Calculated properties

crystal & symmetry & case & method & remark & highest zone-center phonon [cm⁻¹] \\
\hline
Ge$_2$MgO$_6$Zn & R3 & - & MACE-MPA-0 (machine-learned potential) & without LO-TO splitting & 651 \\
PtSe2 & - & sheet & PET-MAD-S 1.6+D3(BJ) (machine-learned potential) & without LO-TO splitting & 222 \\
CdGa$_2$O$_4$ & R3m & - & MACE-MPA-0 (machine-learned potential) & without LO-TO splitting & 663 \\
AgO$_2$Y & P6$_3$/mmc & under biaxial strain of -1.5% in the (11-20) plane, other dimensions fixed & DFT (PBEsol) & without LO-TO splitting & 688 \\